Calculated properties

crystal; space group; system; method; cell volume per atom [Å^3/atom]
Se3 Te1 Zn4; P-43m; -; r2SCAN; 24.1
Bi1 O3 Sb1; Pna2₁; -3% uniaxial strain along [100]; SevenNet-0 (machine-learned potential); 18.1
As4 Cs3 H4 Rb1; P1; at 1 GPa; LDA; 23.5
Cd3 Pb1 S3 Se1; Cm; -; r2SCAN; 28.0
Be1 S1 Te3 Zn3; R3m; -; PBEsol; 24.2
SnGe3C2; P3m1; +1.6% biaxial strain in the (0001) plane; PBEsol; 17.3
YZrIr2Al; I-4m2; -1.2% uniaxial strain along [001]; r²SCAN+SOC; 19.8
Mo1 Nb4 Ta2 W5; I4/mmm; -; PBEsol; 16.5
Ag3 I5 In2; C2/m; -; PBEsol; 30.7
LuScIn2N4; I4/mmm; at 8 GPa; PET-OMAD-S (machine-learned potential); 11.8
Ag1 Sc1 Se2; R-3m; -; PBEsol; 21.0
tetragonal double perovskite Sr2CdWO6; I4/m; at 6 GPa; PBEsol; 12.9